DFT results

According to r2SCAN+U, UVF6 in R-3 has a volume per atom of 15.9 Å3/atom.
According to r2SCAN+D4, AgBiS2 in C2 has a net spin moment of 0.00 Bohr magnetons per atom.
At the r2SCAN+U level, CrF<sub>6</sub>Mn in P2/m shows a net spin moment of 0.88 Bohr magnetons per atom.
At the DD-r2SCANH with spin-orbit coupling level, K<sub>4</sub>Na<sub>2</sub>O<sub>6</sub>Te in P2<sub>1</sub>/c shows a calculated E<sub>gap</sub> of 6.13 eV.
According to r2SCAN+rVV10, BrCs<sub>3</sub>O<sub>3</sub>Sn<sub>2</sub> in P-3m1 has a net spin moment of 0.00 Bohr magnetons per atom.
According to r2SCAN+rVV10, NiO<sub>2</sub>Rb in C2/m has an elastic modulus (E) of 44 GPa.
At the r²SCAN level, AuO<sub>2</sub>Rb in Cmcm shows an electronic dielectric permittivity ε<sub>el</sub> (r2SCAN meta-GGA) of 3.35.
At the r2SCAN+U level, B<sub>2</sub>CrHfO<sub>6</sub> in P-1 shows a calculated E<sub>gap</sub> of 1.77 eV.
At the r2SCAN+rVV10 level, Cs2PtF6 in P-3m1 shows a K<sub>0</sub> of 31 GPa.
According to r²SCAN, Sr2ScTaO6 in Fm-3m has a net spin moment of 0.00 Bohr magnetons per atom.
At the r2SCAN+rVV10 level, I<sub>4</sub>K<sub>2</sub>Mn in P2<sub>1</sub>/m shows a volume per atom of 40.8 Å3/atom.
At the PBEsol level, MoN in P6<sub>3</sub>/mmc shows a net spin moment of 0.00 Bohr magnetons per atom.